DFT results

| compound | system | method | remark | shortest bond length N-Si [Å] | longest bond length N-Si [Å] | height above the adsorbate-free surface's top heavy atom [Å] |
|---|---|---|---|---|---|---|
| bare (0001) β-Si3N4 | N atom (in H6NSi3; bonded to 3 Si) of reacted trisilylamine (split into H6NSi3 (on N and Si) and 3 × H (on Si)), at a coverage of 0.67/nm² | r2SCAN+rVV10 | the surface is metastable, as it has a lower form; other products may be lower | 1.72 | 1.76 | 1.4 |